When NiRh₄Pd (P4/mmm) is calculated with DFT (r2SCAN), the d ln μ/d ln V of the magnetic moment μ is 7.01 and the bulk modulus B is 220 GPa.
We ran DFT (r2SCAN) on Ni₂PtGa (P4/mmm) and found that its d ln μ/d ln V of the magnetic moment μ is 1.15 and its bulk modulus B is 211 GPa.
When CuCr₂O₅ (C2/c) is calculated with r2SCAN+U, the d ln μ/d ln V of the magnetic moment μ is 0.75 and the bulk modulus B is 171 GPa.
When MnNiPtZn (I-4m2) is calculated with DFT (r2SCAN), the d ln μ/d ln V of the magnetic moment μ is 0.49 and the bulk modulus B is 172 GPa.
We ran DFT (r2SCAN) on Sr2MnNi3Ge4 (P-4m2) and found that its d ln μ/d ln V of the magnetic moment μ is 0.55 and its bulk modulus B is 85.7 GPa.
When FePt₆Ag (P4/mmm) is calculated with DFT (r2SCAN), the d ln μ/d ln V of the magnetic moment μ is 0.74 and the bulk modulus B is 232 GPa.
When Ti₂Mn₄Al₃C₃ (C2/c) is calculated with DFT (r2SCAN), the d ln μ/d ln V of the magnetic moment μ is 1.71 and the bulk modulus B is 127 GPa.
When Zr₂VFe₃ (R-3m) is calculated with DFT (r2SCAN), the d ln μ/d ln V of the magnetic moment μ is 1.79 and the bulk modulus B is 121 GPa.